[optB88-vdW] Nb9TaZr (space group Cm) (remark: doubtful: it includes the strain energy of another functional's geometry): ΔH_mix relative to Ta2Nb9 (C2/m) and Zr2Nb9 (C2/m) = 5.831 meV atom⁻¹